Computed values

With PBEsol+SOC, we obtain for orthorhombic PdNi2AgIn2 in Cmmm, No. 65 a calculated band-gap energy of 0.00 eV. With HSE, we obtain for cubic VS in Fm-3m, No. 225 (remark: not the ground state) a calculated band-gap energy of 1.39 eV. With HSE, we obtain for ullmannite-type IrBiSe a calculated band-gap energy of 1.23 eV. Calculations on monoclinic Mn3IrRhSe8 in Cm, No. 8 (under an applied pressure of 2 GPa) with HSE (remark: not the ground state) yield a calculated band-gap energy of 0.00 eV. With HSE, we obtain for cubic Ir2AlGa in Fm-3m, No. 225 a calculated band-gap energy of 0.00 eV. With r²SCAN, we obtain for monoclinic Pb7SnS6Se2 in P2/m, No. 10 (under biaxial strain of +1.5% in the (100) plane) a calculated band-gap energy of 0.34 eV. Calculations on tetragonal Sc3Mn2Pd in P4/mmm, No. 123 (constrained to the Ti3Mn2Pd lattice) with GGA-PBEsol yield a calculated band-gap energy of 0.00 eV. With GGA-PBEsol, we obtain for BiGaN2 in P3m1 (at 3 GPa) a calculated band-gap energy of 0.00 eV.